DFT results

Ti<sub>3</sub>Sn (Pm-3m) by PBE => N(E) within ~0.2 eV of E<sub>F</sub> 1.427 states/eV per atom, avg. Fermi velocity v<sub>F</sub> 1.966 10⁵ m/s
PbNi<sub>2</sub>O<sub>3</sub> (Cmmm) by WC => N(E) within ~0.2 eV of E<sub>F</sub> 0.651 states/eV per atom, spin polarization near E<sub>F</sub> -34.22 %, max. atomic spin moment m<sub>s</sub> 0.270 Bohr magnetons
TaWN<sub>2</sub> (P4/mmm) by LDA => N(E) within ~0.2 eV of E<sub>F</sub> 0.543 states/eV per atom
InBN<sub>2</sub> (P-6m2) by r2SCAN+rVV10 => N(E) within ~0.2 eV of E<sub>F</sub> 0.112 states/eV per atom
WTiO<sub>4</sub> (Cmmm), pressure: 8 GPa by PBE => N(E) within ~0.2 eV of E<sub>F</sub> 0.568 states/eV per atom
Sr2RuTaO6 (P4/mmm) by PBEsol => N(E) within ~0.2 eV of E<sub>F</sub> 0.277 states/eV per atom, spin polarization near E<sub>F</sub> -31.39 %, max. atomic spin moment m<sub>s</sub> 0.754 Bohr magnetons
Li6CTe (P-6m2) by PBE+rVV10L => N(E) within ~0.2 eV of E<sub>F</sub> 0.106 states/eV per atom
NbWO<sub>4</sub> (Cmmm), -0.8% biaxial strain parallel to (001) by PBE (remark: doubtful: the average over energy may be far from the value at the Fermi level itself, and can even change the other way) => N(E) within ~0.2 eV of E<sub>F</sub> 0.503 states/eV per atom
TiPtSTe3, sheet, +1.5% biaxial strain in its plane by PBE (remark: doubtful) => N(E) within ~0.2 eV of E<sub>F</sub> 0.191 states/eV per atom
Ta2WGe6 (C222) by LDA => N(E) within ~0.2 eV of E<sub>F</sub> 0.285 states/eV per atom
MnVSi<sub>2</sub> (P2<sub>1</sub>), uniaxial [010] strain of -3.6%, laterally clamped by PBEsol => N(E) within ~0.2 eV of E<sub>F</sub> 0.825 states/eV per atom, spin polarization near E<sub>F</sub> 5.04 %, max. atomic spin moment m<sub>s</sub> 0.571 Bohr magnetons, ΔE vs. the undeformed cell 20.39 meV per atom, tension-positive uniaxial stress -15.22 GPa
CdGeAs4P2 (P-6m2) by PBE => N(E) within ~0.2 eV of E<sub>F</sub> 0.370 states/eV per atom
PtNiGe<sub>2</sub> (Pmn2<sub>1</sub>), +1% biaxial strain parallel to (001), zero out-of-plane strain by r2SCAN => N(E) within ~0.2 eV of E<sub>F</sub> 0.320 states/eV per atom, ΔE vs. the undeformed cell 2.973 meV per atom, mean in-plane stress (negative in compression) 3.350 GPa
HfAgSn (P-62m) by rSCAN => N(E) within ~0.2 eV of E<sub>F</sub> 0.757 states/eV per atom
SnSi<sub>2</sub> (P-3m1), lattice fixed to that of GeSi<sub>2</sub> by LDA => N(E) within ~0.2 eV of E<sub>F</sub> 0.245 states/eV per atom
YMnSi (P4/nmm) by PBEsol => N(E) within ~0.2 eV of E<sub>F</sub> 0.797 states/eV per atom, spin polarization near E<sub>F</sub> -38.64 %, max. atomic spin moment m<sub>s</sub> 1.877 Bohr magnetons
MgFeO<sub>2</sub> (R-3m), +1% [1-100] uniaxial strain by LDA => N(E) within ~0.2 eV of E<sub>F</sub> 0.444 states/eV per atom, avg. Fermi velocity v<sub>F</sub> 1.915 10⁵ m/s, spin polarization near E<sub>F</sub> -100 %, max. atomic spin moment m<sub>s</sub> 3.649 Bohr magnetons
TaNb<sub>3</sub>N<sub>4</sub> (R-3m), pressure: 2 GPa by PBE => N(E) within ~0.2 eV of E<sub>F</sub> 0.454 states/eV per atom
CaMnIrP<sub>2</sub> (I-4m2) by LAK => N(E) within ~0.2 eV of E<sub>F</sub> 0.406 states/eV per atom
TaSiC<sub>2</sub> (P3m1) by WC => N(E) within ~0.2 eV of E<sub>F</sub> 0.220 states/eV per atom
nickel trialuminide (I4/mmm) by PBEsol => N(E) within ~0.2 eV of E<sub>F</sub> 0.494 states/eV per atom, avg. Fermi velocity v<sub>F</sub> 6.821 10⁵ m/s, Drude ħω_p (rms average over x, y and z) 7.293 eV, in-plane Drude plasma frequency 7.398 eV, Drude plasma energy ħω_p along the c axis 7.077 eV, direction-averaged ρλ 7.274 10⁻¹⁶ Ω m²
TaAl2 (P6222), at 12 GPa by PBEsol => N(E) within ~0.2 eV of E<sub>F</sub> 0.670 states/eV per atom
NbWS<sub>2</sub>Se<sub>2</sub> (P-6m2), -1.5% [0001] uniaxial strain by GFN1-xTB (tight binding) => N(E) within ~0.2 eV of E<sub>F</sub> 0.809 states/eV per atom, ΔE vs. the undeformed cell 0.891 meV per atom, tension-positive uniaxial stress -1.319 GPa
TiMoCo<sub>6</sub> (P-6m2), -2.4% biaxial strain parallel to (0001) by LDA => N(E) within ~0.2 eV of E<sub>F</sub> 0.960 states/eV per atom
Nb<sub>2</sub>CO (P3m1), lattice fixed to that of Nb<sub>2</sub>CN by WC => N(E) within ~0.2 eV of E<sub>F</sub> 0.402 states/eV per atom, avg. Fermi velocity v<sub>F</sub> 2.539 10⁵ m/s
Si4GeSn3 (Cm) by WC => N(E) within ~0.2 eV of E<sub>F</sub> 0.039 states/eV per atom
B11 TiAg, pressure: 6 GPa by PBEsol (remark: doubtful) => N(E) within ~0.2 eV of E<sub>F</sub> 0.499 states/eV per atom, avg. Fermi velocity v<sub>F</sub> 3.526 10⁵ m/s
iron arsenide (P6<sub>3</sub>/mmc) by WC (remark: not the ground state) => N(E) within ~0.2 eV of E<sub>F</sub> 0.867 states/eV per atom, avg. Fermi velocity v<sub>F</sub> 3.374 10⁵ m/s, spin polarization near E<sub>F</sub> -31.24 %, max. atomic spin moment m<sub>s</sub> 0.882 Bohr magnetons [expt.: FeAs (MnP type, Pnma): ordered moment 0.5 μB (for Fe, double-helical spin order)]
orthorhombic osmium diboride by rSCAN => N(E) within ~0.2 eV of E<sub>F</sub> 0.184 states/eV per atom
IrCuAl<sub>2</sub> (P4/mmm) by r2SCAN => N(E) within ~0.2 eV of E<sub>F</sub> 0.269 states/eV per atom
PbHf3C3Sn (P3m1), at 6 GPa by AM05 => N(E) within ~0.2 eV of E<sub>F</sub> 0.218 states/eV per atom
NbWMoS<sub>6</sub> (Cm), +3% biaxial strain parallel to (010), zero out-of-plane strain by PBE+D3(BJ) => N(E) within ~0.2 eV of E<sub>F</sub> 0.329 states/eV per atom, ΔE vs. the undeformed cell 12.93 meV per atom, mean in-plane stress (negative in compression) 3.922 GPa